First-principles data

Ag1 Li2 Rb1 Te2 (P4mm); PBEsol; mass per unit volume 4.565 g cm⁻³; average nearest-neighbour interatomic distance 2.877 Å; a-axis length 4.375 Å; c 8.788 Å; mean bond length between the Ag site and its 14 nearest neighbours 3.509 Å